DFT results

formula	system	method	remark	result
the reaction Al(N(CH3)2)3I* → Al(N(CH3)2)3* + I* on Al/Cu-terminated η2-CuAl(001) (axes b < c < a)	-	harmonic transition-state theory on rev-vdW-DF2	this method missed its lab check on barriers	log10 k_fwd (s⁻¹) at 200 °C 4.8; log10 k_fwd (s⁻¹) at 300 °C 6.4; log10 k_fwd (s⁻¹) at 400 °C 7.6; 300 °C reverse rate constant per site at unit coverages, log10(k/s⁻¹) 3.3
amorphous Ga-Zn oxide (Ga:Zn = 1:2)	Ga atom (bonded to 4 O; 3.25 Å from the defect) at an O vacancy holding one H (charge +1; as H on metal; the missing O was bonded to 1 Ga and 3 Zn; nearest metals Zn at 1.7 Å, Zn at 2.3 Å, Zn at 2.5 Å, Zn at 2.6 Å and Ga at 3.3 Å)	DFT-r2SCAN	such values missed their lab check; a learned potential made the glass; includes a lasting rearrangement of the glass	C_Q(⁷¹Ga) -21.9 MHz; ηQ 0.48